First-principles data

HSE06 run on monoclinic Cu2SnTe3 (#9) finished: theoretical smallest direct band-gap energy E_g,dir = 0.32 eV, theoretical band gap including spin-orbit coupling = 0.06 eV, theoretical minimum direct band gap with spin-orbit coupling = 0.10 eV
HSE06 run on Zn2BrCl3 (Pmm2) finished: theoretical smallest direct band-gap energy E_g,dir = 4.58 eV, theoretical band gap including spin-orbit coupling = 4.40 eV
HSE06 run on monoclinic C5H7AgO2 (#14) finished: theoretical smallest direct band-gap energy E_g,dir = 3.98 eV, theoretical band gap including spin-orbit coupling = 3.89 eV
HSE06 run on monoclinic Ba6N3Br2Cl (#12) finished: theoretical smallest direct band-gap energy E_g,dir = 1.90 eV, theoretical band gap including spin-orbit coupling = 1.89 eV
HSE06 run on monoclinic LiVO(CO3) (#14) finished: theoretical smallest direct band-gap energy E_g,dir = 2.86 eV
HSE06 run on monoclinic ZrTi2O6 (#8) finished: theoretical smallest direct band-gap energy E_g,dir = 4.68 eV, theoretical band gap including spin-orbit coupling = 4.68 eV
HSE06 run on rhombohedral CrO(OH) (#160) finished: theoretical smallest direct band-gap energy E_g,dir = 4.63 eV
HSE06 run on monoclinic Rb2HgMnBr6 (#12) finished: theoretical smallest direct band-gap energy E_g,dir = 1.59 eV, theoretical band gap including spin-orbit coupling = 1.58 eV